Simulation summary

r2SCAN predicts that LiZr3 [I4/mmm, #139] has a lattice constant a of 4.368 Å and a lattice constant c of 8.936 Å. r²SCAN+D3(BJ) predicts that As_Se (next to 3 W) in S4Se4TaW3 [Pmm2, #25] (substituted fraction x = 1/8) has a lattice constant a of 3.280 Å, a lattice constant b of 12.57 Å, a lattice constant c of 5.685 Å, a mean distance from the doped site to its 3 nearest neighbours of 2.535 Å and a change in volume per atom of -0.432 %.